Computed values

Na2UF8 (space group I4/mmm), +1.2% biaxial strain in the (001) plane
functional: hybrid DFT (HSE06)
theoretical minimum direct energy gap: 4.886 eV
hole effective mass (harmonic mean over directions): 4.447 m0
elastic strain energy: 0.487 meV/atom
average in-plane normal stress (+ tensile, − compressive): 0.390 GPa

XeF4 (space group I4/m), at 2 GPa
functional: PBEsol+D3(BJ)
theoretical minimum direct energy gap: 3.044 eV

NaNCO (space group R3m, rhombohedral), 4 GPa
functional: GW (G₀W₀@PBE)
theoretical minimum direct energy gap: 7.970 eV

carbon diselenide (CSe2) (space group P42/mnm, tetragonal)
functional: rVV10
theoretical minimum direct energy gap: 1.972 eV

ZrGeO4 (space group Cmmm)
functional: GW (G₀W₀@LDA)
theoretical minimum direct energy gap: 3.186 eV

K3Ag2AuAs2 (space group C2/m, monoclinic), -2.4% (001) biaxial strain
functional: hybrid DFT (HSE06)
theoretical minimum direct energy gap: 1.382 eV

CdHg2Zn2S5 (space group R3m, rhombohedral)
functional: DFT (r2SCAN)
theoretical minimum direct energy gap: 0.669 eV

Al4GeO4 (space group Cmc21)
functional: hybrid DFT (HSE06)
theoretical minimum direct energy gap: 3.545 eV
median optical transition energy: 7.146 eV

tetraiodomethane (CI4) (space group I-42m, tetragonal), [110] axis strained by +1.6%, remaining dimensions unchanged
functional: HSE06+D3
theoretical minimum direct energy gap: 2.179 eV

Sr2LuBiO6 (space group C2/m, monoclinic), +1.6% (010) biaxial strain
functional: RS-DDH
theoretical minimum direct energy gap: 4.156 eV

Th4N2Bi2SO (space group C222, orthorhombic)
functional: v2-sregTM
theoretical minimum direct energy gap: 0.273 eV

C18H10Cl2O2S2 (space group P21/c, monoclinic)
functional: r²SCAN+D3(BJ)
theoretical minimum direct energy gap: 1.285 eV

LaAgO2 (space group P63/mmc, hexagonal)
functional: hybrid DFT (HSE06)
theoretical minimum direct energy gap: 4.253 eV

KHg2Cl5 (space group Immm, orthorhombic)
functional: DFT (PBEsol)
theoretical minimum direct energy gap: 1.241 eV

C7H4Br2O (space group P21)
functional: HSE06+D3
theoretical minimum direct energy gap: 3.682 eV

TiSn3SSe7 (space group P3m1, trigonal), -0.75% (0001) biaxial strain
functional: LAK
theoretical minimum direct energy gap: 0.590 eV